Calculated properties

According to LDA on rescaled PBEsol geometries, the open [11-2] step on the (111) surface of Al3Sc (L12 structure, unreconstructed, one layer high, from the vicinal (243) surface with terraces 8.6 Å wide, second lowest-energy edge termination in PBEsol at midway chemical potentials, whose least coordinated atom is Al with 6 neighbours, with 0.33 fewer Sc atoms per period than the crystal and its terraces would have) (remark: the same calculation in r2SCAN+rVV10 missed its lab check) has a ledge energy per edge period with μ at the mean of its pure-element bounds of 1550 meV, a step formation energy β per unit length (chemical potentials halfway between the elemental limits) of 156.7 meV/Å, a step formation energy per period in the Al-rich limit (μ_Al of pure Al) of 1218 meV and a step formation energy per period in the Sc-rich limit (μ_Sc of pure Sc) of 1882 meV.
According to PBEsol, the [010]-oriented step edge on the (100) face of TiN in Fm-3m (unreconstructed, one layer high, from the vicinal (501) surface with terraces 10.5 Å wide) (remark: the same calculation in r2SCAN+rVV10 missed its lab check) has a step formation energy E_step per unit cell along the step of 1028 meV and a formation energy per unit length of step edge of 244.2 meV/Å.
At the LDA on rescaled PBEsol geometries level, the B step edge (close-packed, triangular microfacet) on the (111) face of Cu in Fm-3m (unreconstructed, one layer high, from the vicinal (775) surface with terraces 13.8 Å wide) (remark: the same calculation in r2SCAN+rVV10 missed its lab check) shows a step formation energy E_step per unit cell along the step of 318 meV and a formation energy per unit length of step edge of 127.6 meV/Å.
At the r2SCAN+rVV10 on rescaled PBEsol geometries level, the step along [010] on the (100) surface of Mo in Im-3m (unreconstructed, one layer high, from the vicinal (301) surface with terraces 4.7 Å wide) (remark: this method missed its lab check; not converged with the slab's thickness or the k-mesh) shows a step formation energy E_step per unit cell along the step of 60 meV and a formation energy per unit length of step edge of 19.1 meV/Å.
According to LDA on rescaled PBEsol geometries, the B step edge (close-packed, triangular microfacet) on the (111) face of CoSi2 (fluorite structure, unreconstructed, terrace ending in a whole Si-Co-Si layer, one layer high, from the vicinal (221) surface with terraces 10.8 Å wide, second lowest-energy edge termination in PBEsol at midway chemical potentials, whose least coordinated atom is Si with 4 neighbours, with 1 more Si atom per period than the crystal and its terraces would have) (remark: the same calculation in r2SCAN+rVV10 missed its lab check) has a ledge energy per edge period with μ at the mean of its pure-element bounds of 1251 meV, a step formation energy β per unit length (chemical potentials halfway between the elemental limits) of 334.7 meV/Å, a step formation energy per period in the Co-rich limit (μ_Co of pure Co) of 1713 meV and a step formation energy per period in the Si-rich limit (μ_Si of pure Si) of 790 meV.
According to PBEsol, the step along [-12-10] on the (10-10) surface of Ru in P63/mmc (unreconstructed, terrace ending in a close pair of planes, one layer high, from the vicinal (30-31) surface with terraces 12.7 Å wide, lowest-energy edge termination in PBEsol, whose least coordinated atom is Ru with 8 neighbours) (remark: the same calculation in r2SCAN+rVV10 missed its lab check) has a step formation energy E_step per unit cell along the step of 270 meV and a formation energy per unit length of step edge of 100.4 meV/Å.
At the PBEsol level, the open [11-2] step on the (111) surface of NiSi2 (fluorite structure, unreconstructed, terrace ending in a whole Si-Ni-Si layer, one layer high, from the vicinal (132) surface with terraces 7.6 Å wide, third lowest-energy edge termination in PBEsol at midway chemical potentials, whose least coordinated atom is Ni with 4 neighbours, with 1 fewer Si atom per period than the crystal and its terraces would have) (remark: the same calculation in r2SCAN+rVV10 missed its lab check) shows a ledge energy per edge period with μ at the mean of its pure-element bounds of 1405 meV, a step formation energy β per unit length (chemical potentials halfway between the elemental limits) of 212.7 meV/Å, a step formation energy per period in the Ni-rich limit (μ_Ni of pure Ni) of 1067 meV and a step formation energy per period in the Si-rich limit (μ_Si of pure Si) of 1743 meV.
According to r2SCAN+rVV10 on rescaled PBEsol geometries, the [001]-oriented step edge on the (110) face of RuAl in Pm-3m (unreconstructed, one layer high, from the vicinal (210) surface with terraces 6.3 Å wide, second lowest-energy edge termination in PBEsol at midway chemical potentials, whose least coordinated atom is Ru with 8 neighbours, with 0.5 fewer Al atoms per period than the crystal and its terraces would have) (remark: this method missed its lab check; run without spin, though a magnetic state lies lower; the unreconstructed terrace may be unstable against steps) has a ledge energy per edge period with μ at the mean of its pure-element bounds of 1318 meV, a step formation energy β per unit length (chemical potentials halfway between the elemental limits) of 442.1 meV/Å, a step formation energy per period in the Ru-rich limit (μ_Ru of pure Ru) of 968 meV and a step formation energy per period in the Al-rich limit (μ_Al of pure Al) of 1668 meV.
According to r2SCAN+rVV10 on rescaled PBEsol geometries, the [1-10]-oriented step edge on the (110) face of Ta in Im-3m (unreconstructed, one layer high, from the vicinal (3 3 -2) surface with terraces 4.9 Å wide) (remark: this method missed its lab check) has a step formation energy E_step per unit cell along the step of 964 meV and a formation energy per unit length of step edge of 206.3 meV/Å.
At the LDA on rescaled PBEsol geometries level, the [001]-oriented step edge on the (110) face of W in Im-3m (unreconstructed, one layer high, from the vicinal (750) surface with terraces 13.4 Å wide) (remark: the same calculation in r2SCAN+rVV10 missed its lab check) shows a step formation energy E_step per unit cell along the step of 936 meV and a formation energy per unit length of step edge of 297.8 meV/Å.
At the RPBE on rescaled PBEsol geometries level, the [1-11]-oriented step edge on the (110) face of MoSi2 (C11b structure, unreconstructed, one layer high, from the vicinal (2 1 -1) surface with terraces 5.9 Å wide, second lowest-energy edge termination in PBEsol at midway chemical potentials, whose least coordinated atom is Si with 5 neighbours, with 1 more Si atom per period than the crystal and its terraces would have) (remark: the same calculation in r2SCAN+rVV10 missed its lab check) shows a ledge energy per edge period with μ at the mean of its pure-element bounds of 765 meV, a step formation energy β per unit length (chemical potentials halfway between the elemental limits) of 167.8 meV/Å, a step formation energy per period in the Mo-rich limit (μ_Mo of pure Mo) of 1115 meV and a step formation energy per period in the Si-rich limit (μ_Si of pure Si) of 416 meV.
At the LDA on rescaled PBEsol geometries level, the [010]-oriented step edge on the aluminum-terminated (100) face of NiAl in Pm-3m (unreconstructed, one layer high, from the vicinal (301) surface with terraces 8.6 Å wide, second lowest-energy edge termination in PBEsol at midway chemical potentials, whose least coordinated atom is Al with 6 neighbours, with 0.5 more Al atoms per period than the crystal and its terraces would have) (remark: the same calculation in r2SCAN+rVV10 missed its lab check; may include a rearrangement that the flat terrace's cell can't make) shows a ledge energy per edge period with μ at the mean of its pure-element bounds of 615 meV, a step formation energy β per unit length (chemical potentials halfway between the elemental limits) of 216.6 meV/Å, a step formation energy per period in the Ni-rich limit (μ_Ni of pure Ni) of 969 meV and a step formation energy per period in the Al-rich limit (μ_Al of pure Al) of 260 meV.
At the RPBE on rescaled PBEsol geometries level, the [1-11]-oriented step edge on the (110) face of WSi2 (C11b structure, unreconstructed, one layer high, from the vicinal (2 1 -1) surface with terraces 5.9 Å wide, lowest-energy edge termination in PBEsol at midway chemical potentials, whose least coordinated atom is Si with 5 neighbours, stoichiometric) (remark: the same calculation in r2SCAN+rVV10 missed its lab check) shows a step formation energy E_step per unit cell along the step of 278 meV and a formation energy per unit length of step edge of 60.9 meV/Å.
According to RPBE on rescaled PBEsol geometries, the open [11-2] step on the (111) surface of Ir in Fm-3m (unreconstructed, one layer high, from the vicinal (132) surface with terraces 5.4 Å wide) (remark: the same calculation in r2SCAN+rVV10 missed its lab check) has a step formation energy E_step per unit cell along the step of 1218 meV and a formation energy per unit length of step edge of 255.8 meV/Å.
At the LDA on rescaled PBEsol geometries level, the open [11-2] step on the (111) surface of Al in Fm-3m (unreconstructed, one layer high, from the vicinal (243) surface with terraces 8.5 Å wide) (remark: the same calculation in r2SCAN+rVV10 missed its lab check) shows a step formation energy E_step per unit cell along the step of 479 meV and a formation energy per unit length of step edge of 98.1 meV/Å.